Compound & Space group & Theory & Remark & Energy relative to the composition-weighted average of InS and GaS in their Pnnm forms [meV/atom] \\
\hline
ordered In0.75Ga0.25S & Pm & WC & doubtful: it includes the strain energy of another functional's geometry & 8.884 \\